{"compound": "amorphous SiO2 with 4.1 OH per nm²", "system": "loss peak (mostly the O-H stretch of weakly hydrogen-bonded OH bonded to Si) in the infrared difference spectrum (after less before, reacting groups only, field normal to the surface, 20 cm-1 line width) of the step O-H* + O-MoOCl3* → (O)2MoOCl2* + HCl (earlier: MoOCl4 binds at O-H and loses Cl as HCl), 1.5 nm² cell", "method": "r²SCAN+rVV10", "remark": "not checked against measurements; one small patch, and a learned potential made the glass; the product may have lower forms", "IR intensity loss per cell (equivalent single line of the same peak height) [km/mol]": 93}
{"compound": "amorphous InGaZnO4 with 6.9 OH per nm²", "system": "loss peak (mostly the O-H stretch of weakly hydrogen-bonded OH bonded to two Zn; the higher in wavenumber of 2 such) in the infrared difference spectrum (after less before, reacting groups only, field normal to the surface, 20 cm-1 line width) of the step O-MoO2Cl* + H2O → O-MoO2(OH)* + HCl (earlier: MoO2Cl2 binds at O-H and loses Cl as HCl), 1.2 nm² cell", "method": "r²SCAN+rVV10", "remark": "not checked against measurements; one small patch, and a learned potential made the glass; the product may have lower forms", "IR intensity loss per cell (equivalent single line of the same peak height) [km/mol]": 13}